Within r²SCAN, tetragonal Ba2CuTeSe6 [I4/m] is found to have a N(E) within ~0.2 eV of EF of 0.230 states/eV per atom.

Within DFT-LDA, cubic Rb3Bi [Fm-3m] (on the lattice of Cs3Bi) (remark: doubtful) is found to have a N(E) within ~0.2 eV of EF of 0.036 states/eV per atom.

Within GGA-PBE, cubic MgLi2Sn [Fm-3m] is found to have a N(E) within ~0.2 eV of EF of 0.233 states/eV per atom and a ⟨vF⟩ of 8.035 10⁵ m/s.

trigonal WMoN2 [P3m1] (-1.5% biaxial strain in the (0001) plane) was studied in r²SCAN, where its N(E) within ~0.2 eV of EF equals 0.602 states/eV per atom.